Simulation summary

the transition state of the gas-phase oxidative addition Rh(EtCp) + HF → RhH(EtCp)F, triplet path by ωB97X-D3(BJ) → imaginary frequency magnitude 987 cm-1, Hirshfeld charge of the first reactant fragment 0.24 e, total spin population on the atoms of the first reactant 1.86
the transition state of the gas-phase abstraction Rh(EtCp)(cod) + OH → Rh(cyclo[CH2CH2CHCHCH2CHCHCH])(EtCp) + H2O, doublet path; cod: 1,5-cyclooctadiene by ωB97X-D3(BJ) → imaginary frequency magnitude 1517 cm-1, r(Rh–O) for the extra bond linking the two reactants 2.40 Å, Mayer bond order for the additional inter-reactant Rh-O bond 0.39, Hirshfeld charge of the first reactant fragment 0.26 e, total spin population on the atoms of the first reactant 0.86
TS of the protolysis Al(CH₃)₃(g) + CH₃CH₂OH(g) → Al(CH₃CH₂O)(CH₃)₂(g) + CH₄(g), singlet path by ωB97X-D3(BJ) → imaginary frequency magnitude 1268 cm-1, r(Al–H) for the extra bond linking the two reactants 1.80 Å, Mayer bond order for the additional inter-reactant Al-H bond 0.14, Hirshfeld charge of the first reactant fragment -0.04 e
TS of the protolysis Rh(CH₂CHCH₂)(CO)₂(g) + HBr(g) → RhBr(CO)₂(g) + CH₃CHCH₂(g), singlet path by ωB97X-D3(BJ) → imaginary frequency magnitude 1044 cm-1, r(Rh–H) for the extra bond linking the two reactants 1.78 Å, Mayer bond order for the additional inter-reactant Rh-H bond 0.26, Hirshfeld charge of the first reactant fragment 0.23 e
transition state of the gas-phase protolysis ScCp2Cl + CH3OH → Sc(CH3O)CpCl + CpH, singlet path by ωB97X-D3(BJ) → imaginary frequency magnitude 1184 cm-1, Hirshfeld charge of the first reactant fragment 0.08 e
TS of the protolysis TaCl₅(g) + HBr(g) → TaBrCl₄(g) + HCl(g), singlet path by ωB97X-D3(BJ) → imaginary frequency magnitude 545 cm-1, Hirshfeld charge of the first reactant fragment -0.03 e
TS of the protolysis TaBr₅(g) + CH₃SH(g) → Ta(CH₃S)Br₄(g) + HBr(g), singlet path by ωB97X-D3(BJ) → imaginary frequency magnitude 249 cm-1, Hirshfeld charge of the first reactant fragment -0.01 e
transition state of the gas-phase oxidative addition Pt(CH3)2(cod) + Cl2 → Pt(CH3)2(cod)Cl2, singlet path; cod: 1,5-cyclooctadiene by ωB97X-D3(BJ) → imaginary frequency magnitude 60 cm-1, Hirshfeld charge of the first reactant fragment 0.74 e
transition state of the gas-phase abstraction Si(CH3)3(N(CH3)2) + Cl → Si(CH2)(CH3)2(N(CH3)2) + HCl, doublet path by ωB97X-D3(BJ) → imaginary frequency magnitude 973 cm-1, Hirshfeld charge of the first reactant fragment 0.21 e, total spin population on the atoms of the first reactant 0.67